Calculated properties

PET-OMAD-S (machine-learned potential) run on 15R-ZnS [R3m], started as R3m (form 2) finished: E − E(R3m, form 1) = 0.15 meV/atom
Stillinger-Weber (force field) run on wurtzite CdS [P63mc] finished: E − E(R3m, form 1) = 0.00 meV/atom